DFT results

When hexagonal ZnO (P63mc) with Y substituting for 6.25% of the Zn atoms (2.6×10²¹ cm⁻³) (neutral dopants arranged periodically, fixed undoped r2SCAN cell, without spin-orbit interaction) is calculated with DFT-r2SCAN (remark: the same calculation in HSE06 missed its lab check), the optical effective mass along the c axis (undoped host, rigid bands, same electron concentration) is 0.570 m₀ and the optical effective mass perpendicular to the c axis (undoped host, rigid bands, same electron concentration) is 0.592 m₀.
When SnO2 (tetragonal, P42/mnm) with 6.25% Ta occupancy of the Sn site (1.7×10²¹ cm⁻³) (neutral dopants arranged periodically, fixed undoped r2SCAN cell, without spin-orbit interaction) is calculated with TASK on r²SCAN geometries (remark: the same calculation in HSE06 missed its lab check; dopant states pin the Fermi level, so the carrier count is an estimate), the optical effective mass along the c axis (undoped host, rigid bands, same electron concentration) is 0.376 m₀ and the optical effective mass perpendicular to the c axis (undoped host, rigid bands, same electron concentration) is 0.453 m₀.
When Zr-doped ZnO (P63mc, 2.08% of Zn sites substituted, 8.8×10²⁰ cm⁻³) (neutral dopants arranged periodically, fixed undoped r2SCAN cell, without spin-orbit interaction) is calculated with HSE06 on r²SCAN geometries (remark: this method missed its lab check), the optical effective mass along the c axis (undoped host, rigid bands, same electron concentration) is 0.482 m₀ and the optical effective mass perpendicular to the c axis (undoped host, rigid bands, same electron concentration) is 0.501 m₀.
When Ga-doped ZnO (P63mc, 1.39% of Zn sites substituted, 5.9×10²⁰ cm⁻³) (neutral dopants arranged periodically, fixed undoped r2SCAN cell, without spin-orbit interaction) is calculated with LAK on r²SCAN geometries (remark: the same calculation in HSE06 missed its lab check), the optical effective mass along the c axis (undoped host, rigid bands, same electron concentration) is 0.389 m₀ and the optical effective mass perpendicular to the c axis (undoped host, rigid bands, same electron concentration) is 0.403 m₀.
We ran LAK on r²SCAN geometries on heavily phosphorus-doped 4H-SiC (P6_3mc) with 0.781% carbon-site substitution (3.8×10²⁰ cm⁻³) (ordered array of neutral impurities on quasi-cubic (k) sites, 4 nearest-neighbor Si, pure host's r2SCAN lattice, local symmetry 3m, spin-orbit coupling neglected) (remark: the same calculation in HSE06 missed its lab check; another form is close in energy, and other methods may prefer it) and found that its optical effective mass along the c axis (undoped host, rigid bands, same electron concentration) is 0.460 m₀ and its optical effective mass perpendicular to the c axis (undoped host, rigid bands, same electron concentration) is 0.405 m₀.
When hexagonal GaN (P63mc) with Si substituting for 2.78% of the Ga atoms (1.2×10²¹ cm⁻³) (neutral dopants arranged periodically, fixed undoped r2SCAN cell, without spin-orbit interaction) is calculated with LAK on r²SCAN geometries (remark: the same calculation in HSE06 missed its lab check), the optical effective mass along the c axis (undoped host, rigid bands, same electron concentration) is 0.427 m₀ and the optical effective mass perpendicular to the c axis (undoped host, rigid bands, same electron concentration) is 0.478 m₀.
When Hf-doped InGaZnO4 (R3m, 6.25% of Ga sites, 7.7×10²⁰ cm⁻³) (crystal with separate Ga and Zn layers, neutral dopants in a periodic supercell, undoped r2SCAN lattice parameters, without SOC) is calculated with LAK on r²SCAN geometries (remark: the same calculation in HSE06 missed its lab check), the optical effective mass along the c axis (undoped host, rigid bands, same electron concentration) is 0.400 m₀ and the optical effective mass perpendicular to the c axis (undoped host, rigid bands, same electron concentration) is 0.391 m₀.
We ran DFT-r2SCAN on Ti-substituted InGaZnO4 (R3m, 11.1% of the Zn sublattice, 1.4×10²¹ cm⁻³) (crystal with separate Ga and Zn layers, neutral dopants in a periodic supercell, undoped r2SCAN lattice parameters, without SOC) (remark: the same calculation in HSE06 missed its lab check; dopant states pin the Fermi level, so the carrier count is an estimate) and found that its optical effective mass along the c axis (undoped host, rigid bands, same electron concentration) is 0.649 m₀ and its optical effective mass perpendicular to the c axis (undoped host, rigid bands, same electron concentration) is 0.463 m₀.
We ran LAK on r²SCAN geometries on InGaZnO4 (R3m) with La on 25% of the Zn sites (3.1×10²¹ cm⁻³) (crystal with Ga and Zn in separate layers, periodic array of neutral dopants, at the undoped r2SCAN lattice, no spin-orbit coupling) (remark: the same calculation in HSE06 missed its lab check) and found that its optical effective mass along the c axis (undoped host, rigid bands, same electron concentration) is 0.960 m₀ and its optical effective mass perpendicular to the c axis (undoped host, rigid bands, same electron concentration) is 0.555 m₀.
We ran TASK on r²SCAN geometries on Ta-substituted InGaZnO4 (R3m, 11.1% of the Ga sublattice, 1.4×10²¹ cm⁻³) (crystal with separate Ga and Zn layers, neutral dopants in a periodic supercell, undoped r2SCAN lattice parameters, without SOC) (remark: the same calculation in HSE06 missed its lab check) and found that its optical effective mass along the c axis (undoped host, rigid bands, same electron concentration) is 1.08 m₀ and its optical effective mass perpendicular to the c axis (undoped host, rigid bands, same electron concentration) is 0.531 m₀.
We ran HSE06 on r²SCAN geometries on Se-doped GaN (P63mc, 2.08% of N sites substituted, 9.2×10²⁰ cm⁻³) (neutral dopants arranged periodically, fixed undoped r2SCAN cell, without spin-orbit interaction) (remark: this method missed its lab check) and found that its optical effective mass along the c axis (undoped host, rigid bands, same electron concentration) is 0.376 m₀ and its optical effective mass perpendicular to the c axis (undoped host, rigid bands, same electron concentration) is 0.423 m₀.
We ran TASK on r²SCAN geometries on SnO2 (tetragonal, P42/mnm) with 2.08% Cl occupancy of the O site (1.1×10²¹ cm⁻³) (periodically repeated neutral impurities of C2v symmetry, r2SCAN lattice of the pure host, spin-orbit coupling not included) (remark: the same calculation in HSE06 missed its lab check; another form is close in energy, and other methods may prefer it) and found that its optical effective mass along the c axis (undoped host, rigid bands, same electron concentration) is 0.366 m₀ and its optical effective mass perpendicular to the c axis (undoped host, rigid bands, same electron concentration) is 0.442 m₀.
When Ge-substituted InGaZnO4 (R3m, 11.1% of the In sublattice, 1.4×10²¹ cm⁻³) (crystal with separate Ga and Zn layers, neutral dopants in a periodic supercell, undoped r2SCAN lattice parameters, without SOC) is calculated with LAK on r²SCAN geometries (remark: the same calculation in HSE06 missed its lab check), the optical effective mass along the c axis (undoped host, rigid bands, same electron concentration) is 0.518 m₀ and the optical effective mass perpendicular to the c axis (undoped host, rigid bands, same electron concentration) is 0.444 m₀.
We ran DFT-r2SCAN on Zr-substituted InGaZnO4 (R3m, 25% of the Zn sublattice, 3.1×10²¹ cm⁻³) (crystal with separate Ga and Zn layers, neutral dopants in a periodic supercell, undoped r2SCAN lattice parameters, without SOC) (remark: the same calculation in HSE06 missed its lab check) and found that its optical effective mass along the c axis (undoped host, rigid bands, same electron concentration) is 1.07 m₀ and its optical effective mass perpendicular to the c axis (undoped host, rigid bands, same electron concentration) is 0.707 m₀.
When Cd-doped GaN (P63mc, 2.08% of Ga sites substituted, 9.2×10²⁰ cm⁻³) (neutral dopants arranged periodically, fixed undoped r2SCAN cell, without spin-orbit interaction) is calculated with TASK on r²SCAN geometries (remark: the same calculation in HSE06 missed its lab check), the m*_opt along c (rigid-band model of the undoped host at the same hole density) is 1.43 m₀ and the m*_opt ⊥ c (rigid-band model of the undoped host at the same hole density) is 1.40 m₀.
When Al-substituted InGaZnO4 (R3m, 25% of the Zn sublattice, 3.1×10²¹ cm⁻³) (crystal with separate Ga and Zn layers, neutral dopants in a periodic supercell, undoped r2SCAN lattice parameters, without SOC) is calculated with LAK on r²SCAN geometries (remark: the same calculation in HSE06 missed its lab check), the optical effective mass along the c axis (undoped host, rigid bands, same electron concentration) is 0.960 m₀ and the optical effective mass perpendicular to the c axis (undoped host, rigid bands, same electron concentration) is 0.555 m₀.